Computed values

Cr1 Hf1 Si1 in No. 62, (0 0 1) surface, film 11.7 angstroms in thickness / DFT-HSE06 (remark: doubtful: it includes the strain energy of another functional's geometry) / surface energy: 2.87 J/m²
Cr2 V3 in No. 139, (0 0 1) surface, film 21.8 angstroms in thickness / BEEF-vdW / surface energy: 2.73 J/m²
Mo2 Ru1 Ti2 in No. 139, (1 1 0) surface, film 8.7 angstroms in thickness / DFT-HSE06 (remark: doubtful: it includes the strain energy of another functional's geometry) / surface energy: 2.82 J/m²
Co1 Ge1 Sc1 in No. 189, (10-10) surface, film 22.0 angstroms in thickness / DFT-HSE06 (remark: doubtful: it includes the strain energy of another functional's geometry) / surface energy: 2.23 J/m²
Ag1 B1 O2 in No. 122, (1 1 0) surface, film 8.2 angstroms in thickness / DFT (LDA) (remark: doubtful: it includes the strain energy of another functional's geometry) / surface energy: 0.79 J/m²
FeRhNi2 in I4/mmm, (100) surface, 3.6 Å film / HSE12s (remark: doubtful: it includes the strain energy of another functional's geometry) / surface energy: 1.58 J/m²
NbV2 in P63/mmc, (10-10) surface, 4.4 Å film / r2SCAN+SOC (remark: doubtful: it includes the strain energy of another functional's geometry) / surface energy: 2.82 J/m²
In2S3 in Fddd, (010) surface, 10.7 Å film / r2SCAN+D3(BJ)-ATM / surface energy: 0.45 J/m²